Fe14CoGe (space group Cmmm), neutral Co-on-Fe antisite (site 1 of 6), 32-atom cell, from the pure elements; r2SCAN; defect formation enthalpy ΔHf -0.44 eV
(010) MnSbSe₂Br surface (space group Pnma), 7.9 Å film; r2SCAN (remark: not the ground state); net magnetic moment μ 1.00 μB per atom
LiSnAs (space group R3̄m); r2SCAN; computed gap between the highest occupied and lowest unoccupied levels 0.000 eV
PtPdAgGa (space group P4mm), Pb substituting for Ga, 1 in 8; mBEEF; DOS near EF (about ±0.4 eV) 0.277 states/eV per atom
ordered AgGaSe₁.₇₅S₀.₂₅ (space group P1); PBEsol; incompressibility 60 GPa
SnMoO₄ (space group I4₁md); r2SCAN+D3(BJ) (remark: not the ground state); DOS near EF (about ±0.4 eV) 0.158 states/eV per atom; degree of spin polarisation around EF 99.38 %; max. atomic spin moment ms 1.317 μB
(100) Mg₃Hf₂TaN₆ surface (space group C2/m), 6.6 Å film; r2SCAN; DOS near EF (about ±0.2 eV) 0.204 states/eV per atom
ordered Ba₁.₇₅Sr₀.₂₅GeAs₂ (space group P1); PBEsol+D3(BJ); Ba₂GeAs₂–Sr₂GeAs₂ mixing energy (P21/c endmembers as reference) 2.528 meV atom⁻¹
Nb8V2Mo, (100) film, about 8 Å thick (on the ordered crystal's own axes); HSE06; computed bandgap 0.00 eV
MgZnSiO4 (space group C2/m), neutral Zn-on-Mg antisite (site 1 of 2), 28-atom cell; r2SCANh; computed widest band gap in the vicinity of the Fermi level 4.704 eV; computed gap between the highest occupied and lowest unoccupied levels 4.704 eV
TiVRh₂ (space group P4/mmm); PBEsol; cell volume per atom 13.9 Å³/atom
HfZrNbN₂ (space group R3m); HSE06; DOS near EF (about ±0.4 eV) 0.291 states/eV per atom; G_Hill 137.4 GPa; E_VRH 347.7 GPa; elastic modulus C11 433.0 GPa; elastic modulus C12 139.6 GPa; elastic modulus C13 159.9 GPa
ordered ZnS₀.₅Te₀.₅ (space group R3m), S-site P (site 1 of 2), 1 in 8; PBEsol; substitutional energy 1.45 eV
(100) SrScAs surface (space group I4/mmm), 6.6 Å film; r2SCAN+SOC; electron work function 3.01 eV
YCo9Si2 (space group I41/amd), Al substituting for Si, 1 in 4; r2SCAN; lattice parameter a 9.584 Å; lattice parameter c 6.430 Å; average distance from the dopant site to its 10 nearest neighbors 2.447 Å; change in cell volume per atom 0.784 %
ordered Na₀.₅Li₀.₅BaNb₂O₆ (space group I4/mmm); SevenNet-l3i5 (machine-learned potential); enthalpy of formation -2.57 eV atom⁻¹